compound & symmetry & functional & result \\
\hline
Ni$_7$Cd & Fm$\bar{3}$m, #225 & PBEsol+SOC & N(E) within ~0.2 eV of E$_F$ 1.354 states/eV per atom; highest spin magnetic moment among all atomic sites 0.489 μ_B; maximum absolute site-resolved orbital moment m$_{orb}$ 0.044 μ_B \\
CsGeO$_6$Cl & P312, #149 & HSE06 & cell volume per atom 15 Å³/atom \\